{"formula": "ordered Hg0.5Zn0.5Se", "case": "film, in (100) orientation,, ~11 Å thick ({10-10} of the parent hexagonal lattice), outermost Se replaced by Te", "xc": "HSEsol", "E_vac − E_VBM [eV]": 5.34}
{"formula": "HfVO4", "sg": "P2/c, #13", "case": "(010)-oriented surface, thickness t = 15.3 Å", "xc": "r2SCAN+D3(BJ)-ATM", "E_vac − E_VBM [eV]": 5.55}